DFT results

The reaction [C6H15O3Si]* + Hf(OtBu)4 → OtBu* + [C6H15O3Si]Hf(OtBu)3* (Hf(OtBu)4 = tetrakis(tert-butoxo)hafnium) at a full inhibitor layer of trimethoxy(propyl)silane (bound by Si(nPr)(OMe)3 → SiC6H15O3* + ½ H2; 1.9 per nm²), less one molecule per cell, on bare Ru(0001) slab (1.57 nm² of surface per supercell) was studied in r2SCAN+rVV10 (remark: an unconfirmed saddle), where its transition-state Bader charge of the reacting Ru atom equals 0.02 e and its transition-state Bader charge of the reacting Hf atom equals 2.67 e.